{"compound": "Nb2ScLaO8", "space_group": "I-4, No. 82", "method": "r²SCAN", "remark": "doubtful", "electron effective mass [electron masses]": 3.80}
{"compound": "Al10InYN12", "space_group": "P-1, No. 2", "method": "GGA-PBEsol", "electron effective mass [electron masses]": 0.51}
{"compound": "sulvanite-type Cu3TaSe4", "space_group": "P-43m", "method": "r²SCAN", "electron effective mass [electron masses]": 1.06}
{"compound": "BiSb3STeSe4", "space_group": "Cm, No. 8", "method": "PBE+D3(BJ)", "remark": "doubtful: the gap is so narrow that the bands may be inverted", "electron effective mass [electron masses]": 0.14}
{"compound": "Sn2ZrS6", "space_group": "C2/m, No. 12", "method": "PBE+D3(BJ)", "electron effective mass [electron masses]": 0.68}
{"compound": "HfGeSi4N8", "space_group": "P1", "method": "GFN1-xTB (tight binding)", "remark": "doubtful", "electron effective mass [electron masses]": 5.12}
{"compound": "2H-tungsten telluride", "system": "sheet, 3-layer stack", "method": "optB88-vdW", "electron effective mass [electron masses]": 0.46}
{"compound": "BiSbS3", "space_group": "Cm, No. 8", "system": "sheet, 1 ML", "method": "PBE+D3(BJ)", "electron effective mass [electron masses]": 0.28}
{"compound": "Na4BrF3", "space_group": "Pm-3m, No. 221", "method": "vdW-DF-cx", "electron effective mass [electron masses]": 0.47}
{"compound": "PZT 50/50 (Pb2ZrTiO6)", "space_group": "P4mm, No. 99", "method": "GGA-PBE", "remark": "doubtful", "electron effective mass [electron masses]": 1.08}
{"compound": "CdMgCa2F8", "space_group": "Pmm2, No. 25", "method": "GGA-PBE", "electron effective mass [electron masses]": 0.63}
{"compound": "α-V2O5", "space_group": "Pmmn", "method": "PBE+D3(BJ)", "electron effective mass [electron masses]": 2.85}